Computed values

r²SCAN molecular dynamics predicts that one impact of a neutral 25 eV F atom on Si(100)-(2×1), with one F on each dimer atom (incident along the normal, aimed at a point 0.1 Å from the highest Si atom, on a line that passes 0.59 Å from F 1.5 Å above the top and 0.10 Å from Si at the top, slab at 0 K, at the moment of the greatest force on the projectile) (remark: one trajectory, not a mean) has a force on the projectile of 29.7 eV/Å, a distance from the projectile to the nearest F atom of 1.26 Å, a depth of the projectile (below the host's highest atom, negative above it) of -2.00 Å and a kinetic energy of the projectile of 9.65 eV.